{"formula": "Ca₂MgMoO₆", "sg": "#12", "xc": "DFT-PBEsol", "mean distance from the Ca site to its 12 nearest neighbours [Å]": 2.749}